Simulation summary

Q: What does RPBE-D3//r²SCAN+rVV10 give for Zr(NEtMe)4 adsorbed on hydroxylated bixbyite In2O3(111), with 3.4 bridging OH per nm² (undissociated, 0.56 molecules/nm²) (remark: not checked against measurements; at best metastable, as a reacted form is lower in r2SCAN+rVV10; a bond of the surface opens)?
A: The binding energy to the surface (negative if bound) is -1.44 eV.

Task: estimate the r²SCAN+rVV10//rev-vdW-DF2 result for Ru(CO)$_4$ adsorbed on Ru(0001) with an O precoverage of 10.1 nm⁻² (supercell area of 1.59 nm²) (remark: the same calculation in rev-vdW-DF2 missed its lab check on clean surfaces; a ligand is bound by another atom than usual).
Answer: ΔE$_{ads}$ (negative for stable adsorption) -3.42 eV